First-principles data

- HfO2(001) (monoclinic, clean surface), intact adsorbed AlEt3, at a coverage of 0.95/nm²: r2SCAN on r2SCAN+rVV10 geometries (remark: the surface is metastable, as it has a lower form; at best metastable, as a reacted form is lower) shift of the vacuum level by the adsorbate (relative to the adsorbate-free surface) -0.44 eV
- pristine RuAl(110), ordered monolayer of the carboxylic acid C13H10O2 (R-COOH → RCOO* + ½ H2, R = biphenyl-4-yl): r2SCAN+rVV10 on rev-vdW-DF2 geometries (remark: not checked against measurements; r2SCAN+rVV10's magnetism here may be an artefact; a small difference, which magnifies errors) reaction energy per added molecule (on going from 3.19 to 3.99 per nm², negative if favourable) -2.6 eV
- molybdenum disilicide (MoSi2) (space group I4/mmm, No. 139), B_i–V_Mo pair, in a hole beside the vacant site: r²SCAN (remark: not checked against measurements) formation energy relative to that of off-center B on Mo's site -0.69 eV, formation energy relative to that of B's most stable site (extreme Mo-rich limit, where a native defect costs no energy) 7.34 eV, formation energy relative to that of B's most stable site (extreme Si-rich limit, where a native defect costs no energy) 0.00 eV, formation energy relative to that of B's most stable site (chemical potentials midway between their two extremes) 2.92 eV
- monoclinic ZrO2 (space group P21/c), N on O's site next to interstitial F, charge -1, spin 1/2, on the O site with 3 Zr at a mean 2.09 Å, about C1 symmetry, nucleus: F with 1 N at 2.16 Å, 3 Zr at 2.23 to 2.54 Å and 3 O at 2.36 to 2.47 Å, part of the defect, 2.16 Å from the atom with the most spin: PBEsol on HSE06 geometries (remark: this charge is never the stable one; in a test radical the isotropic part was over 25% off the all-electron value) isotropic ¹⁹F hyperfine coupling a 465 MHz, axial ¹⁹F hyperfine coupling b (A∥ = a + 2b) 163 MHz
- cobalt aluminide (CoAl) (space group Pm-3m, No. 221), O atoms randomly occupying interstitial sites, c = 2.8/100 per lattice site, FM starting guess, static ions, averaged over current directions, 1/ρ = 1/ρ_↑ + 1/ρ_↓: r2SCAN + Kubo-Greenwood on PBEsol geometries (remark: not checked against measurements; spin mixing could raise it; some moments ended antiparallel, which may not be the lowest order; the interstitials may not be on their most stable site; another site could change it twofold or more; this functional tends to overestimate metals' moments) residual resistivity 94.7 μΩ cm, residual resistivity per defect concentration 33 μΩ cm per % of sites
- Si(100)-2×1 with the dangling bond of every dimer atom saturated by one Cl, etch step (*Si)2(*SiCl)SnCl + Cl2(g) → (*Si)2SnCl2 + *SiCl2 (Cl2 breaking the Sn-Si dimer bond; Sn in place of the reacting Si atom), 1.18 nm² supercell: r2SCAN+rVV10 (remark: this method missed its lab check on barriers; a lower path may exist; a spin crossing wasn't calculated; a state is metallic, and so sensitive to the k-mesh; its electronic state is in doubt; other bonds change too; the product isn't quite the equation's) reverse barrier 2.45 eV
- Si vacancy near the interface in a HfO2/SiO2/Si0.5Ge0.5(001) stack, Si0.5Ge0.5 strained to Si, IF 1, upper (001) Si0.5Ge0.5 face against SiO2, depth 7.4 Å in Si0.5Ge0.5, NN: 4 Si: HSE06 (remark: one site in one model; this method missed its lab check) isotropic Si-29 hyperfine coupling of the atom with the most spin (charge state -1) -510.6 MHz
- vanadium disilicide (VSi2) (space group P6_222, No. 180), O atoms randomly occupying interstitial sites, c = 3.2/100 per lattice site, FM starting guess, static ions, averaged over current directions, 1/ρ = 1/ρ_↑ + 1/ρ_↓: r2SCAN + Kubo-Greenwood on PBEsol geometries (remark: not checked against measurements; spin mixing could raise it; the host has few or slow carriers, so it may be off severalfold; the interstitials may not be on their most stable site; another site could change it twofold or more; this functional tends to overestimate metals' moments) residual resistivity 153 μΩ cm, residual resistivity per defect concentration 48 μΩ cm per % of sites
- ZnEt2 adsorbed on Ge(111), with one Cl on each top Ge atom, coverage 0.80 per nm², reacted: split into ZnC2H5Cl (with Cl from the surface, unbound) and C2H5 (on Ge), 1 Zn-C bond opened: RPBE-D3//r2SCAN+rVV10 (remark: not checked against measurements; other products may be lower) reactive adsorption energy from the gas (negative if exothermic) -1.32 eV
- amorphous In-Ga-Zn oxide (In:Ga:Zn = 3:1:1), In atom (bonded to 5 O at 2.04 to 2.19 Å), defect-free, quenched sample 7: HSE06 on r2SCAN geometries (remark: such values missed their lab check, which had only other elements; a learned potential made the glass) quadrupole coupling C_Q of ¹¹⁵In 323 MHz
- single Fe atom adsorbed on Pd(100): PBEsol distance to the nearest Pd atom (at its lowest site) 2.39 Å, height above the clean surface's outermost atom (at its lowest site) 1.35 Å, Bader charge (at its lowest site) 0.61 e, magnitude of its Hirshfeld spin moment (at its lowest site) 3.54 μB
- α-beryllia, Cd_Be–V_Be pair, at the energy minimum of the migration path: PBEsol (remark: a rival form or path lies close; not checked against measurements) relaxation volume (charge -2, Fermi level at the valence band top) 19.2 Å³, relaxation volume (charge -2, Fermi level at the conduction band bottom) 3.8 Å³